According to PBEsol ΔSCF on r2SCAN+rVV10 geometries, a Si atom (bonded to 3 Cl and Si, and to 2 O of the surface) of intact adsorbed Si2Cl6 on amorphous InGaZnO4 with a surface OH density of 6.9 nm⁻² (coverage 0.86 per nm²) (remark: not checked against measurements; one small patch, and a learned potential made the glass; the surface is metastable, as it has a lower form; at best metastable, as a reacted form is lower; a bond of the surface opens) has a core-level Si 2p3/2 binding-energy shift (relative to Si bonded to 3 Cl and Si in gaseous Si2Cl6) of -1.89 eV.

According to PBEsol ΔSCF on r2SCAN+rVV10 geometries, a Si atom (in H2ISi; bonded to 2 H and I, and to O of the surface) of the adsorbed product of the step O-H* + SiH2I2 → O-SiH2I* + HI on hydroxyl-terminated α-Al2O3(0001) at a bridging OH coverage of 15.3 nm⁻² (coverage 0.73 per nm²) (remark: not checked against measurements; the product may have lower forms) has a core-level Si 2p3/2 binding-energy shift (relative to Si bonded to 2 H and 2 I in gaseous SiH2I2) of -2.20 eV.

According to PBEsol ΔSCF on r2SCAN+rVV10 geometries, a Si atom (in C4H10O2Si; bonded to 2 O, and to 2 O of the surface) of the adsorbed product of the step O-H* + O-Si(OEt)3* → (O)2Si(OEt)2* + EtOH (earlier: Si(OEt)4 binds at O-H and loses OEt as EtOH) on amorphous SiO2 with 4.1 OH per nm² (coverage 0.69 per nm²) (remark: not checked against measurements; one small patch, and a learned potential made the glass; the surface is metastable, as it has a lower form; the product may have lower forms) has a core-level Si 2p3/2 binding-energy shift (relative to Si bonded to 4 O in gaseous Si(OEt)4) of 1.02 eV.

According to r2SCAN ΔSCF on r2SCAN+rVV10 geometries, a Si atom (bonded to N and 3 C) of intact adsorbed SiMe3(NMe2) on bare Ru(0001) (coverage 0.99 per nm²) (remark: not checked against measurements; the hole is probably overscreened in this small cell) has a core-level Si 2p3/2 binding-energy shift (relative to Si bonded to N and 3 C in gaseous SiMe3(NMe2), after adding the adsorbate-free surface's work function) of 0.34 eV and a final-state (screening) part of the Si 2p3/2 shift (relative to Si bonded to N and 3 C in gaseous SiMe3(NMe2), after adding the adsorbate-free surface's work function) of -1.84 eV.

At the PBEsol ΔSCF on r2SCAN+rVV10 geometries level, a Si atom (in SiH3; bonded to 3 H, and to 3 Cu of the surface; one of 2 alike) of reacted Si2H6 (split into 2 × SiH3 (on Cu)) on bare Cu(111) (coverage 1.14 per nm²) (remark: not checked against measurements; other products may be lower) shows a core-level Si 2p3/2 binding-energy shift (relative to Si bonded to 3 H and Si in gaseous Si2H6, after adding the adsorbate-free surface's work function) of -2.05 eV.

At the HSE06 ΔSCF on r2SCAN+rVV10 geometries level, a Si atom (bonded to 3 O and C, and to O of the surface) of intact adsorbed (3-aminopropyl)triethoxysilane on hydroxylated monoclinic HfO2(-111) surface (2.3 terminal OH/nm², 2.3 bridging OH/nm²) (coverage 0.76 per nm²) (remark: not checked against measurements; partly dissociated, with a bond stretched by over 18%; a bond of the surface opens) shows a core-level Si 2p3/2 binding-energy shift (relative to Si bonded to 3 O and C in gaseous APTES) of -0.14 eV.

At the PBEsol ΔSCF on r2SCAN+rVV10 geometries level, a Si atom (in Cl3Si; bonded to 3 Cl, and to Rh of the surface) of reacted SiCl4 (split into Cl3Si (on Rh) and Cl (on Rh)) on clean Rh(111) (coverage 1.01 per nm²) (remark: not checked against measurements; other products may be lower) shows a core-level Si 2p3/2 binding-energy shift (relative to Si bonded to 4 Cl in gaseous SiCl4, after adding the adsorbate-free surface's work function) of -3.32 eV.

At the PBEsol ΔSCF on r2SCAN+rVV10 geometries level, a Si atom (bonded to 3 C and N) of intact adsorbed SiMe3(NMe2) on clean NiSi(010) (Pnma setting, b the shortest axis) (coverage 0.89 per nm²) (remark: not checked against measurements; the thin slab distorts; the surface is metastable, as it has a lower form; the hole is probably overscreened in this small cell) shows a core-level Si 2p3/2 binding-energy shift (relative to Si bonded to N and 3 C in gaseous SiMe3(NMe2), after adding the adsorbate-free surface's work function) of 0.53 eV.